{"compound": "TaMnSi", "space_group": "Pnma", "method": "r2SCAN meta-GGA", "remark": "metallic, and in good metals electrons carry most of the heat", "B/G ratio": 1.60, "v_l [km/s]": 6.05, "transverse speed of sound [km/s]": 3.53, "average sound speed v_avg [km/s]": 3.92, "θ_Debye [K]": 485, "κ_L,min [W m-1 K-1]": 1.3}
{"compound": "AgZn2", "space_group": "C2/m", "method": "r2SCAN meta-GGA", "remark": "metallic, and in good metals electrons carry most of the heat", "B/G ratio": 2.76, "v_l [km/s]": 4.15, "transverse speed of sound [km/s]": 2.05, "average sound speed v_avg [km/s]": 2.30, "θ_Debye [K]": 277, "κ_L,min [W m-1 K-1]": 0.75}
{"compound": "chalcopyrite LiInTe2", "method": "r2SCAN+rVV10", "B/G ratio": 2.41, "v_l [km/s]": 3.00, "transverse speed of sound [km/s]": 1.55, "average sound speed v_avg [km/s]": 1.74, "θ_Debye [K]": 162, "κ_L,min [W m-1 K-1]": 0.33}
{"compound": "FeSi4As4", "space_group": "P1", "method": "r2SCAN meta-GGA", "B/G ratio": 1.22, "v_l [km/s]": 6.57, "transverse speed of sound [km/s]": 4.11, "average sound speed v_avg [km/s]": 4.53, "θ_Debye [K]": 515, "κ_L,min [W m-1 K-1]": 1.2}
{"compound": "K2Ag4S3", "space_group": "C2/m", "method": "r2SCAN meta-GGA", "B/G ratio": 2.59, "v_l [km/s]": 3.43, "transverse speed of sound [km/s]": 1.73, "average sound speed v_avg [km/s]": 1.94, "θ_Debye [K]": 204, "κ_L,min [W m-1 K-1]": 0.48}
{"compound": "Hf2RuPdBi2", "space_group": "I-42d", "method": "r2SCAN meta-GGA", "B/G ratio": 2.49, "v_l [km/s]": 4.02, "transverse speed of sound [km/s]": 2.05, "average sound speed v_avg [km/s]": 2.30, "θ_Debye [K]": 244, "κ_L,min [W m-1 K-1]": 0.58}
{"compound": "Cu2CoB2O6", "space_group": "P21/c", "method": "r2SCAN+U", "B/G ratio": 2.46, "v_l [km/s]": 6.14, "transverse speed of sound [km/s]": 3.15, "average sound speed v_avg [km/s]": 3.53, "θ_Debye [K]": 489, "κ_L,min [W m-1 K-1]": 1.5}
{"compound": "BiMnO3", "space_group": "Pnma", "method": "r2SCAN+U", "B/G ratio": 2.47, "v_l [km/s]": 5.20, "transverse speed of sound [km/s]": 2.67, "average sound speed v_avg [km/s]": 2.99, "θ_Debye [K]": 387, "κ_L,min [W m-1 K-1]": 1.1}
{"compound": "AlTi2V2S8", "space_group": "Imm2", "method": "r2SCAN meta-GGA", "B/G ratio": 1.75, "v_l [km/s]": 6.19, "transverse speed of sound [km/s]": 3.52, "average sound speed v_avg [km/s]": 3.92, "θ_Debye [K]": 439, "κ_L,min [W m-1 K-1]": 1.0}
{"compound": "beta-SnWO4", "method": "r2SCAN meta-GGA", "B/G ratio": 1.12, "v_l [km/s]": 2.63, "transverse speed of sound [km/s]": 1.68, "average sound speed v_avg [km/s]": 1.85, "θ_Debye [K]": 216, "κ_L,min [W m-1 K-1]": 0.51}
{"compound": "C10H8Br2HgN2S2", "space_group": "C2/c", "method": "r2SCAN+rVV10", "B/G ratio": 2.81, "v_l [km/s]": 2.44, "transverse speed of sound [km/s]": 1.20, "average sound speed v_avg [km/s]": 1.35, "θ_Debye [K]": 165, "κ_L,min [W m-1 K-1]": 0.46}
{"compound": "Mg4Rh2AlSi", "space_group": "P-6m2", "method": "r2SCAN meta-GGA", "remark": "metallic, and in good metals electrons carry most of the heat", "B/G ratio": 1.77, "v_l [km/s]": 6.12, "transverse speed of sound [km/s]": 3.47, "average sound speed v_avg [km/s]": 3.86, "θ_Debye [K]": 446, "κ_L,min [W m-1 K-1]": 1.1}